First-principles data

With harmonic transition-state theory on r2SCAN+rVV10//rev-vdW-DF2, we obtain for the reaction Ru(cyclo[CCHCHCHCH])(Cp)* → Ru(Cp)* + cyclo[CCHCHCHCH]* on Ru(10-15) (remark: the same calculation in rev-vdW-DF2 missed its lab check on barriers) a log10 of the forward rate constant in s⁻¹ (200 °C) of 5.1, a log10 of the forward rate constant in s⁻¹ (300 °C) of 6.5, a log10 of the forward rate constant in s⁻¹ (400 °C) of 7.4 and a log10 of the backward rate constant in s⁻¹ (300 °C, per site at unit coverages) of -3.5.

With harmonic transition-state theory on RPBE//rev-vdW-DF2, we obtain for the MoN(a) → Mo(a) + N(a) dissociation step on the Mo(111) facet a log10 of the forward rate constant in s⁻¹ (200 °C) of 4.5, a log10 of the forward rate constant in s⁻¹ (300 °C) of 6.0, a log10 of the forward rate constant in s⁻¹ (400 °C) of 7.0 and a log10 of the backward rate constant in s⁻¹ (300 °C, per site at unit coverages) of 4.3.

Calculations on the surface reaction cyclo[CH(SiI3)CHCHCHCH](ads) → Cp(ads) + SiI3(ads) on tetragonal MoSi2(112) with Si termination with harmonic transition-state theory on RPBE//rev-vdW-DF2 yield a log10 of the forward rate constant in s⁻¹ (200 °C) of 2.9, a log10 of the forward rate constant in s⁻¹ (300 °C) of 4.9, a log10 of the forward rate constant in s⁻¹ (400 °C) of 6.3 and a log10 of the reaction probability per collision from the gas (300 °C) of -10.7.

With harmonic transition-state theory on rev-vdW-DF2, we obtain for breakdown of CCHCHC(O)CHC already adsorbed on rhodium (111) into CHCHC* and CCHCO* (remark: this method missed its lab check on barriers) a log10 of the forward rate constant in s⁻¹ (200 °C) of 4.8, a log10 of the forward rate constant in s⁻¹ (300 °C) of 6.3, a log10 of the forward rate constant in s⁻¹ (400 °C) of 7.4 and a log10 of the backward rate constant in s⁻¹ (300 °C, per site at unit coverages) of 6.4.